At the DD-PBE0 level, nitrogen incorporated in place of oxygen in a low-density amorphous InGaZnO₄ network (mass density 5.24 g/cm³) (on a fourfold-coordinated O site with Zn (1.99, 2.00 Å) and In (2.05, 2.16 Å) neighbors in the defect-free host) (remark: a learned potential made the glass; not checked against measurements, and a related check on crystals missed; one site in one model) shows a transition level below conduction band (+1/-1) of 1.44 eV and a transition level above valence band (+1/-1) of 2.22 eV.